formula & symmetry & system & theory & remark & result \\
\hline
free-standing (0001) film of 6 cation layers cut from hexagonal (P-3m1) La$_{2}$O$_{3}$ & - & indexed on a 3.9 × 3.9 × 6.1 Å cell, 2×2 cell, bare, 2 Sr for La and 1 O vacancy per 53 Å² cell, dopants in the second cation layer & LDA on r²SCAN+rVV10 geometries & not checked against measurements & solution energy (taking up rock-salt SrO and giving off hexagonal La2O3) 0.669 eV per Sr; change in vacuum-level offset upon doping (face nearer the dopants minus far face) 0.17 eV \\
polar o-ZrO$_{2}$ with 6.25% of the cations replaced by Lu and 1.56% of the O sites left vacant as compensation & - & ε = -2% (biaxial), (001) film, Zr$_{30}$Lu$_{2}$O$_{63}$ SQS supercell, uniform P reversal, oxygen moving across the cation planes via a Pbcm structure & DFT (LDA) & the same calculation in r2SCAN+rVV10 missed its lab check; real films switch at far lower fields & intrinsic E$_{c}$ from the steepest slope of the path (forward) 18.5 MV/cm; intrinsic coercive field from the maximum slope of the switching path, backward 17.4 MV/cm \\
gas-phase dissociation SbH2(OtBu) → SbH2 + OtBu & - & - & PBE0-D3(BJ)//ωB97X-D3(BJ) & not checked against measurements & BDE(0 K) 2.58 eV \\
amorphous In-Zn-O with In:Zn = 1:5 & - & In atom (bonded to 5 O; to 6 O without the defect; 3.78 Å from the defect) at interstitial H (charge -1; as a hydroxyl; nearest metals Zn at 2.3 Å, Zn at 2.3 Å, Zn at 2.6 Å, In at 2.6 Å and In at 2.6 Å) & HSE06 on r²SCAN geometries & such values missed their lab check, which had only other elements; a learned potential made the glass; metals trap two of the electrons, and in HSE06 such forms are almost never as stable as charge +1 & C_Q(¹¹⁵In) 265 MHz \\
aqueous [WF3(OH)(H2O)2] & - & octahedral, triplet & ωB97M-V/SMD//B3LYP-D4 with no outer waters & - & intrinsic atomic orbital (IAO) charge of the W atom 1.87 e; IAO atomic charge averaged over the F ligands -0.61 e; average net charge per water ligand from IAO population analysis 0.19 e; IAO charge on the hydroxide ligand -0.40 e; intrinsic atomic orbital (IAO) charge of the most positive hydrogen 0.447 e; net spin population (α − β) on W 1.82 \\
HfS$_{2}$ (P-3m1) with 1.04% Br substitution for S (3.1×10²⁰ cm⁻³) & - & bulk layered material, ordered neutral dopants, lattice constants fixed at pristine r2SCAN+rVV10 values, SOC neglected & r²SCAN on r²SCAN+rVV10 geometries & the same calculation in HSE06 missed its lab check & calculated ΔE$_{g}$ (undoped host, same electron density, jellium background) 0.006 eV; m*$_{e}$,opt of the undoped host at matched carrier density with jellium compensation 0.668 m0; unscreened ħω_p (undoped host, same electron count, jellium background) 0.800 eV \\
lone Pb ad-atom on Cu(111) & - & - & transition-state theory on PBEsol with r²SCAN+rVV10's prefactor & the same calculation in r2SCAN+rVV10 missed its lab check on barriers; only a scale, as the barrier is under 3 kT & rate constant k$_{hop}$(25 °C) per path, easiest direction 1.5e+11 s⁻¹; rate constant k$_{hop}$(100 °C) per path, easiest direction 2.1e+11 s⁻¹; rate constant k$_{hop}$(250 °C) per path, easiest direction 3e+11 s⁻¹; rate constant k$_{hop}$(400 °C) per path, easiest direction 3.7e+11 s⁻¹ \\
amorphous In-Ga-O with In:Ga = 1:2 & - & O atom (bonded to 1 In and 2 Ga; to 2 In and 2 Ga without the defect; 3.41 Å from the defect) at interstitial H (charge -1; as a hydroxyl; nearest metals In at 2.5 Å, In at 2.5 Å, In at 2.5 Å, Ga at 2.9 Å and Ga at 3.1 Å) & DFT (r2SCAN) & such values missed their lab check; a learned potential made the glass; metals trap two of the electrons, and in HSE06 such forms are almost never as stable as charge +1; includes a lasting rearrangement of the glass & C_Q (e²qQ/h) of ¹⁷O 6.04 MHz; quadrupole asymmetry parameter η 0.35 \\
ZrAl$_{3}$ & No. 139 & D0₂₃, sheared on (001) toward [010] under pure shear stress, all other stresses relaxed & DFT-PBEsol & the same calculation in r2SCAN missed its lab check & ideal shear strength τ$_{max}$ (first peak of true stress vs. strain) 14.2 GPa \\
Rh(CH$_{2}$CHCH$_{2}$)$_{3}$ adsorbed on Rh(211) with an H precoverage of 11.2 nm⁻² & - & A = 1.78 nm² & RPBE//rev-vdW-DF2 & the same calculation in rev-vdW-DF2 missed its lab check on clean surfaces & adsorption energy (negative values indicate binding) 0.26 eV \\
O dangling bond (backed by one Si) with added H near the interface of amorphous SiO2 on monolayer MoS2 & - & d$_{int}$ = 0.5 Å (in a-SiO$_{2}$, from interface #1) & r²SCAN+rVV10 & one site in one model; a lower structure may be missing; the same calculation in HSE06 missed its lab check & binding energy (positive if bound) relative to interstitial H 5.1 Å into the amorphous SiO2 (Fermi level at mid-gap of monolayer MoS2) 3.28 eV; binding energy (positive if bound) relative to interstitial H 5.1 Å into the amorphous SiO2 (Fermi level at the CBM of monolayer MoS2) 3.00 eV \\
4H-SiC & - & Cl-P pair (Cl$_{C}$–P$_{Si}$), 4H phase, S = 1/2 center at the C h site and Si k site, net charge -1 e, local symmetry close to C1 & PBEsol on HSE06 geometries & - & integrated spin density summed over all C sites 0.31 electrons; integrated spin density summed over all Cl sites 0.02 electrons; integrated spin density summed over all P sites 0.01 electrons; integrated spin density summed over all Si sites 0.66 electrons \\